Simulation summary

crystal	case	method	remark	result
SiO$_{2}$(101) (α-cristobalite, 4.9 single silanols/nm²)	band of the wag of NH2 bonded to Mo (mixed with the Mo-N stretch of NH2 bonded to Mo; one mode per cell) at the reacting site after the step O-MoCl4* + NH3 → O-MoCl3(NH2)* + HCl (earlier: MoCl5 binds at O-H and loses Cl as HCl), slab model with a cell area of 1.6 nm²	PBEsol	not checked against measurements; the product may have lower forms; less sure, as it couples to atoms that were held	I$_{IR}$ per cell (E ⊥ surface) 19 km/mol
(0001) face of beta-Si$_{3}$N$_{4}$ carrying 6.0 NH$_{2}$ sites and 6.0 NH sites per nm²	band of the antisymmetric Mo-F stretch of F bonded to Mo (mixed with the torsion of NH2 bonded to Si; the lower in wavenumber of 2 such; one mode per cell) at the reacting site after the step N-MoF5* + NH3 → N-MoF4(NH2)* + HF (earlier: MoF6 binds at N-H and loses F as HF; one surface proton had also moved), slab model with a cell area of 1.5 nm²	PBEsol	not checked against measurements; the product may have lower forms; less sure, as it couples to atoms that were held; rough, from few k-points	in-plane IR intensity per cell (x + y) 390 km/mol
hydroxylated (0001) surface of α-Al$_{2}$O$_{3}$ at a bridging OH coverage of 15.3 nm⁻²	band of the bend of OH bonded to two Al (mixed with the Al-O stretch of OH bonded to two Al; the 4th highest in wavenumber of 4 such; one mode per cell) at the reacting site after the step O-H* + O-MoF5* → (O)2MoF4* + HF (earlier: MoF6 binds at O-H and loses F as HF), slab model with a cell area of 1.4 nm²	rev-vdW-DF2	not checked against measurements; the product may have lower forms; less sure, as it couples to atoms that were held	I$_{IR}$ per cell (E ⊥ surface) 7.1 km/mol
clean 2×1-reconstructed Si(001) surface	band of the Ge-H stretch of GeH bonded to three Si (one mode per cell) at the reacting site after the step PH3(g) → PH2* + H* (at the two atoms of one dimer (bare Si and bare Ge)), slab model with a cell area of 2.4 nm²	PBEsol	not checked against measurements; the product may have lower forms	I$_{IR}$ per cell (E ⊥ surface) 15 km/mol
OH-covered monoclinic HfO$_{2}$($\bar{1}$11) (2.3 terminal OH nm⁻², 2.3 bridging OH nm⁻²)	band of the bend of CH bonded to two C (mixed with the C-C stretch of CH bonded to two C; skeletal bend at C bonded to two C and N; the 2nd highest in wavenumber of 9 such; one mode per cell) at the reacting site after the step OH* + aniline → NHPh* + H2O, slab model with a cell area of 1.3 nm²	PBEsol	not checked against measurements; the product may have lower forms	I$_{IR}$ per cell (E ⊥ surface) 1.5 km/mol
Ge(100)-(2×1), with one OH and one H on each dimer, and every OH on the same side of the row	band of the Ge-O stretch of O bonded to Ge and Hf (mixed with the Hf-O stretch of O bonded to Ge and Hf; one mode per cell) at the reacting site after the step O-H* + Hf(NEtMe)4 → O-Hf(NEtMe)3* + HNEtMe, 1.3 nm² cell	r2SCAN+rVV10	not checked against measurements; this method's intensities are noisy on Si and Ge, and weak ones by twofold or more; the product may have lower forms	I$_{IR}$ per cell (E ⊥ surface) 200 km/mol